Computed values

Task: estimate the RPBE//r2SCAN+rVV10 result for the ligand transfer F* + Zn(C2H5)2 → C2H5* + ZnF(C2H5), which hands C2H5 to a top Al atom (originally bonded to 3 O and 3 F) on (0001) surface of fluorinated α-Al2O3, 15.3 F atoms/nm² (1.37 nm² surface cell) (remark: not checked against measurements).
Answer: initial-state adsorption energy E_ads (negative values indicate binding) 0.26 eV, energy of reaction between the separated reactants and the separated products 2.20 eV, final-state energy before desorption, relative to the separated reactants 1.56 eV and reaction energy of the product desorption step 0.63 eV

Q: What does r2SCAN+rVV10 give for the reaction O-H* + HfCp(NMe2)3 → O-Hf(C5H5)(NMe2)2* + HNMe2 (first ligand exchange) on hydroxylated hexagonal La2O3(0001), with 10.0 OH per nm² (1.20 nm² supercell)?
A: The highest occupied level of the slab relative to the vacuum level before the reaction is -4.62 eV, the slab LUMO energy relative to vacuum before the reaction step is -0.86 eV and the change in outward dipole moment per cell from the initial surface to the transition state is -0.35 e Å.

Q: What does ωB97M-V/C-PCM//B3LYP-D4 give for aqueous In-N scission with H3PO4 as the etching species (InCl2(H2O)-NHIn(OH)2(H2O) cluster for InN) (with 3 more explicit water molecules and 1 mol dm⁻³ etchant, entering group attaches to the metal first, not the most favourable route found) (remark: this method missed its lab check; the metal has fewer neighbors than in many solids, so may react far more easily than its film; the metal may hold too few waters; ωB97M-V's barriers on metals are below measured ones; forms with a further bridge, which can be much lower, were left out)?
A: The maximum Gibbs energy rise from the reactants or any minimum to a later transition state at 25 °C is 71.8 kJ/mol.

Task: estimate the transition-state theory on r2SCAN+rVV10 result for the reaction Si-O + HBr → Si-Br + H-O of one molecule with one Si-O bond in FSG dielectric (SiOF) with [F] = 7 at.% (Si36F8O68) (for a single 1.62 Å bond selected for its low transition-state energy, attacked Si coordinated by 1 F and 3 O, leaving O by 2 Si, Si–O–Si angle 122°) (remark: not checked against measurements; the glass is a bond-switching model; rough, as the saddle's unstable mode wasn't resolved; the attacked bond doesn't fully break; no tunnelling or back reaction).
Answer: log10 prefactor (s⁻¹, incl. ZPE term, 25 °C) 11.6, intrinsic rate constant at 400 °C with the molecule in place at the bond (log10 of the value in s⁻¹) 4.6, log10 of the reaction rate per bond in s⁻¹ at 400 °C, in equilibrium with the gas at 1 bar -2.8, log10 prefactor (s⁻¹, incl. ZPE term, 400 °C) 11.5, intrinsic rate constant at 900 °C with the molecule in place at the bond (log10 of the value in s⁻¹) 7.5 and log10 of the reaction rate per bond in s⁻¹ at 900 °C, in equilibrium with the gas at 1 bar 0.6

Task: estimate the optB88-vdW//rev-vdW-DF2 result for the reaction SiH3Cl* → SiH2Cl* + H* on Si-terminated IrSi(011) (axes b < a < c) precovered with 4.4 PF3 per nm² (1.57 nm² cell) (remark: not checked against measurements).
Answer: reaction energy E_rxn, non-interacting separate adsorbates -0.47 eV

Q: What does hybrid DFT (HSE06) give for HfO2/GaAs(110) with Ga_As near the interface (5.2 Å into the GaAs from interface 1, the upper (110) face of GaAs against HfO2, at a site bonded to 4 Ga, Fermi level at the VBM of GaAs, against α-Ga and grey As) (remark: one site in one model; a hybrid's energy for a metal is a doubtful reference; not checked against measurements)?
A: The defect formation energy in charge state +1 is 2.56 eV, the defect formation energy in charge state 0 is 2.60 eV, the defect formation energy in charge state -1 is 3.06 eV and the defect formation energy in charge state -2 is 3.70 eV.

Q: What does LC-ωPBE-D3(BJ)/SMD//B3LYP-D4 give for the aqueous cleavage of the Ge-Ge bond of Ge(GeH3)(OH)2-GeH3 (a cluster model of germanium) by HF (6 further explicit waters, etchant at 1 mol/L, associative path) (remark: this method missed its lab check; in ωB97M-V/SMD it lies below a neighboring minimum, so is no barrier from that side)?
A: The Gibbs free energy of TS3 (H transfer) relative to the separated reactants at 25 °C is 128.3 kJ/mol.

Task: estimate the r2SCAN+rVV10 result for the band of the Al-N stretch of N bonded to Al and two C (one mode per cell) at the reacting site after the step Hf(NMe2)4 → Hf(NMe2)3* + NMe2* on bare AlN(10-10) (0.9 nm² cell) (remark: the product may have lower forms; less sure, as it couples to atoms that were held).
Answer: weight of the assigned motion in the band 41 %

Q: What does hybrid DFT (HSE06) give for the point defect Pd_Ga in zinc-blende gallium monoarsenide in F-43m (most stable geometry for each charge state) (remark: the spin is unsure)?
A: The relaxation volume at charge -1, Fermi level at the top of the valence band is -0.1 Å3, the relaxation volume of the defect with charge -1, electron chemical potential at the CBM is -18.8 Å3, the (dE_f/dε_∥)_min over orientations, (001) biaxial strain, tension positive, q = -1, E_F = E_VBM is -38 meV/%, the maximum dE_f/dε over defect orientations for biaxial tensile strain in the (001) plane, q = -1, E_F at the VBM is 19 meV/%, the strain sensitivity of the defect formation energy under [110] uniaxial tensile stress, signed minimum over orientations (q = -1, Fermi level at VBM) is -59 meV/% and the formation energy change per unit tensile strain under [110] uniaxial stress, highest value over orientations, q = -1, E_F at the valence band maximum is 22 meV/%.

Q: What does ωB97M-V//r2SCAN+rVV10 give for the ligand transfer F* + SiCl(CH3)3 → Cl* + SiF(CH3)3, which hands Cl to a top Al atom (originally bonded to 5 F) on surface site with coordination number 5 on α-AlF3(01-12) (1.92 nm² surface cell) (remark: r2SCAN+rVV10 missed its lab check on barriers)?
A: The E(TS) − E(adsorbed state) is 0.59 eV, the relative energy of the transition state, with the separated reactants as zero is -0.55 eV and the energy barrier of the back reaction from the adsorbed products is 0.67 eV.

Task: estimate the hybrid DFT (HSE06) result for N_O defect near the interface between amorphous HfO2 and the amorphous InGaZn4O7 beneath it (a-InGaZn4O7 side, 0.2 Å from interface 2, local coordination 2 Hf + 1 Zn) (remark: one site in one model; a metastable level; the glass itself may hold the carrier; this method missed its lab check).
Answer: trap energy E_T − E_V for the +2/+1 transition, with respect to the a-InGaZn4O7 valence band 2.11 eV, CTL (+2/+1) depth below the a-InGaZn4O7 CBM 0.37 eV, trap energy E_T − E_V for the +2/+1 transition, with respect to the a-HfO2 valence band 2.13 eV and CTL (+2/+1) depth below the a-HfO2 CBM 3.43 eV

Q: What does r2SCAN+rVV10//rev-vdW-DF2 give for CH3 adsorbed on Al-terminated RuAl(100) precovered with 6.5 CH3 per nm² (surface cell area 1.07 nm²) (remark: the same calculation in rev-vdW-DF2 missed its lab check on clean surfaces; the layer rearranges into a higher form than its reference, and a lower one may exist)?
A: The adsorption energy (negative values indicate binding) is -1.65 eV and the E_ads − E_ads(clean surface), positive if weaker is 0.47 eV.

Q: What does HISS give for V_O near the a-La2O3/a-HfO2 interface (5.2 Å from interface 2 in a-HfO2, coordinated by 3 Hf, E_F at the a-La2O3 VBM, chemical potential referenced to O2 molecules) (remark: one site in one model; includes a wider rearrangement of the stack; not converged with the cell's size; a lower structure may be missing; not checked against measurements)?
A: The defect formation energy in charge state +2 is -1.66 eV.

Q: What does PBEsol on rescaled r2SCAN geometries give for cleavage on the (001) plane of Mo2C in Pbcn (ζ-Fe2N-type structure, axes a < c < b, a cut that shares one atomic plane's atoms between the two sides, with C outermost on both sides) (remark: not checked against measurements; this cut was chosen for its relaxed work, and a flat one may break fewer bonds)?
A: The rigid W_sep (both faces together, unrelaxed) is 7.94 J/m² and the maximum traction under rigid separation (estimated at the r2SCAN peak-traction opening) is 53.9 GPa.

Task: estimate the HSE06 on r2SCAN geometries result for the F-43m InSb host with selenium incorporated at 6.25% of the antimony lattice positions (9.0×10²⁰ cm⁻³) (regular array of uncharged dopant atoms, r2SCAN+rVV10-optimized cell of the undoped host, spin-orbit effects omitted) (remark: not checked against measurements).
Answer: zone-folding-corrected Fermi velocity ratio v_F(doped)/v_F(undoped band) 0.94, Fermi-surface spectral weight of the unfolded band 73 %, contribution of selenium orbitals to the band on the Fermi surface (FS) 5.0 % and pre-doping band weight on the replaced atom at E_F 3.0 %

Q: What does PBE0-D3(BJ) on r2SCAN+rVV10 geometries give for the reaction In-O + HF → In-F + H-O of one molecule with one In-O bond in InGaZnO4 (amorphous) (average of 3 typical bonds) (remark: the same calculation in r2SCAN+rVV10 missed its lab check on reaction energies; a learned potential made the glass; the search is unsure in glasses with a metal; at some sites the attacked bond doesn't fully break)?
A: The ΔE_rxn (vs. free molecule + empty glass, negative = favourable) is 0.09 eV.

Q: What does r2SCAN + one-dimensional multiphonon theory with HSE06 coupling give for the Si_Hf-W_Hf associate in monoclinic hafnium(IV) oxide in P21/c (spin state with total moment 1 μB for defect charge -1 and 2 μB for defect charge -2, metastable form of the defect at charge -2) (remark: may be a broken-symmetry spin state; such values missed their lab check badly, and real capture can be far faster)?
A: The direct multiphonon electron capture cross-section at 300 K, charge state -1 is 2.8e-18 cm².

Q: What does LC-ωPBE give for a near-interface Si dangling bond backed by three C, SiO2 on the polar faces of 4H-SiC, model 3 (0.6 Å into the 4H-SiC from interface 1, the Si face, (0001), of 4H-SiC against SiO2, total charge 0, reaction: Si• + HCl → Si-Cl + H) (remark: one path at one site in one model; not checked against measurements)?
A: The energy of the separated products relative to the separated reactants is 0.05 eV.

Q: What does DFT (r2SCAN) give for Si on In's site next to interstitial O in bixbyite In2O3 in Ia-3 (charge +1, C1 symmetry, atom: the defect's O, with 1 O and 1 Si as neighbours)?
A: The O–O–Si bond angle is 122 deg.

Task: estimate the hybrid DFT (HSE06) result for Si on Hf's site next to Ti on Hf's site in HfSiO4 in I41/amd (charge -1, spin 1/2, about Cs symmetry, nucleus: Hf with 8 O at 2.13 to 2.33 Å, 3.47 Å from the atom with the most spin) (remark: hardly checked against measurements for such a metal; the isotropic part lacks core polarization).
Answer: Hf-177 isotropic HFCC 11.9 MHz and ¹⁷⁷Hf anisotropic hyperfine parameter b (A∥ = a + 2b) 0.48 MHz

Task: estimate the ωB97X-D3(BJ) result for the vapor-phase ligand metathesis of WH3(O)F with BH3 giving WH4(O) and BH2F.
Answer: change in entropy from reactants to products at 298 K and 1 bar 18.1 J/(mol K) and ZPE contribution to the enthalpy of reaction -1.1 kJ/mol

Q: What does r2SCAN+rVV10//rev-vdW-DF2 give for SiH3SiH2 on Si-precovered Ru(10-15) (5.9 Si/nm²) (surface cell area 1.35 nm²) (remark: the same calculation in rev-vdW-DF2 missed its lab check on clean surfaces; an adsorbate has partly split; an adsorbed state may be short-lived; the clean surface was searched harder than the layer)?
A: The E_ads − E_ads(clean surface), positive if weaker is 0.44 eV.

Task: estimate the DFT (LDA) result for a bilayer of HfSSe (Se-Hf-S from the bottom) on HfSSe (S-Hf-Se from the bottom) in AbC AbC stacking (sites labeled bottom to top, uppercase for anions and lowercase for cations) (remark: not checked against measurements).
Answer: van der Waals gap (distance between facing atomic planes) 2.854 Å, interlayer shear mode (SM) frequency for rigid layers 19.3 1/cm and rigid-layer LBM frequency 33.6 1/cm

Q: What does HSE06 ΔSCF on r2SCAN+rVV10 geometries give for a surface Ga atom (bonded to 3 N, and to O of the adsorbate; 0.1 Å below the adsorbate-free surface's top heavy atom) beside intact adsorbed H2O2 on clean GaN(10-10) slab (θ = 1.01 nm⁻²) (remark: its lab check passed, but had no case like this; its calibration, in a metal, may not carry over; at best metastable, as a reacted form is lower)?
A: The Ga 2p3/2 core-level binding energy (CLBE, from the surface's pre-adsorption vacuum level, aligned to one measured peak) is 1122.04 eV.

Q: What does r2SCAN+rVV10 give for the etch step (*Si)(*SiH)2SiI + I2(g) → (*SiH)2SiI2 + *SiI (I2 breaking the Si-Si back bond) on Si(110) with a monolayer of H (one on each outermost Si atom) (1.25 nm² surface cell) (remark: not checked against measurements)?
A: The reaction energy E_rxn of product formation at the best site located, referenced to infinitely separated reactants is 0.16 eV.

Q: What does DFT-PBEsol give for polar orthorhombic (Pca21) ZrO2 with In on 6.25% of the cation sites and compensating vacancies on 1.56% of the O sites ((001) film with ε_xx = ε_yy = -2% in the film plane, one Zr30In2O63 SQS supercell, all polar units switched together via the tetragonal phase) (remark: not checked against measurements)?
A: The switching barrier E_b is 28.9 meV per formula unit, the energy of the polarization-reversed state with respect to the starting state, for a fixed dopant arrangement is -0.6 meV per formula unit and the spontaneous polarisation along c, taken as half the switched charge is 56.0 μC/cm².

Task: estimate the LAK on r2SCAN geometries result for a Zn atom (with a share of the trapped electrons; neighbours O at 1.98, 2.07 and 2.09 Å; nearest metal Zn at 2.54 Å; 1.74 Å from the defect) at an O vacancy (charge 0; the missing O was bonded to 4 Zn; nearest metals Zn at 1.3 Å, Zn at 1.7 Å, Zn at 1.8 Å, Zn at 2.9 Å and Zn at 3.5 Å) in amorphous oxide of Ga and Zn in the atomic ratio 1:5 (remark: such values missed their lab check; a learned potential made the glass).
Answer: C_Q (e²qQ/h) of ⁶⁷Zn 15.6 MHz and quadrupolar asymmetry 0.72

Task: estimate the r2SCAN+rVV10 result for layered hexagonal AlN co-doped with 16.7 cat% Zn and 16.7 cat% Si, held flat (epitaxially strained to the (0001) plane of the wurtzite phase at -1% biaxial strain, single Al32Zn8Si8N48 SQS).
Answer: Al effective coordination number 3.4, average bond distance of Al to its bonded neighbors 1.803 Å, Zn effective coordination number 3.2, average bond distance of Zn to its bonded neighbors 1.896 Å, Si effective coordination number 3.3 and average bond distance of Si to its bonded neighbors 1.693 Å

Q: What does r2SCAN molecular dynamics give for one impact of a neutral 25 eV F atom on reconstructed a-SiO2 surface with F (normal incidence, impact line 0.56 Å from a F atom 1.4 Å below the top and 0.92 Å from a Si atom 2.3 Å below the top, slab at 0 K) (remark: the slab is thin for this impact; one trajectory, not a mean; a learned potential made the glass)?
A: The final KE of the retained atoms (t = 236 fs) is 6.58 eV, the net potential energy gained by the end of the 236 fs simulation is 9.97 eV and the time-integrated power lost through damping to the surrounding solid at the end of the 236 fs trajectory is 7.42 eV.

Task: estimate the DFT (r2SCAN) result for the F-43m AlSb host with beryllium incorporated at 1.56% of the aluminum lattice positions (2.7×10²⁰ cm⁻³) (periodic neutral dopants, pristine r2SCAN+rVV10 cell) (remark: not checked against measurements).
Answer: spin-orbit correction to the Fermi level's depth below the valence band maximum of the undoped host with rigid bands at the same hole density 0.101 eV

Task: estimate the HSE06 ΔSCF on r2SCAN geometries result for the point defect Sc_Si in sinoite (disilicon dinitride oxide) (charge -1, atom: O with 1 Si at 1.59 Å and 1 Sc at 1.91 Å, 1.9 Å from the defect) (remark: such values missed their lab check).
Answer: change in oxygen 1s binding energy from its perfect-crystal value -2.22 eV

Q: What does HSE06 ΔSCF give for a Hf atom (bonded to 5 O at 2.01 to 2.28 Å and 1 Hf at 3.26 Å; 2.1 Å from the defect's centre; 2.5 Å into the amorphous HfO2 from the interface) at an O vacancy (charge 0; 1.1 Å into the amorphous HfO2 from the interface) in a stack of a-HfO2/a-InGa3Zn2O8 stack (remark: atoms' shifts narrowly missed their lab check; one small model of the interface; the frozen core made Hf's shifts 21% too large in test molecules)?
A: The Hf 4f chemical shift relative to the same atom in the absence of the defect is -0.87 eV.